Calculated properties

Crystal  Space group  Method  Electron effective mass [m_e]
TiBaP2O8  P-3m1, trigonal  PBEsol  1.11
SrNa2S2  P-3m1, trigonal  r²SCAN  0.30